DFT results

Crystal, Space group, Functional, Shear modulus (VRH average) [GPa], Hill-averaged Young's modulus [GPa], Poisson's ratio ν_H in the Hill approximation
RbLiZnO₂, C2/m, PBEsol, 30.69, 78.81, 0.284